When In2GaAlSe6 in P-6m2 is calculated with PBEsol, the mean atomic volume is 24.3 Å^3/atom.